Within PBEsol, a free-standing 2D crystal of NbTeSe is found to have a lowest optical phonon at the zone centre (negative if imaginary) of 105.3 cm⁻¹.
Within PBE, PtNiGe2 [Pmc2_1, #26] is found to have a density of states within about 0.2 eV of the Fermi level of 0.285 states/eV per atom.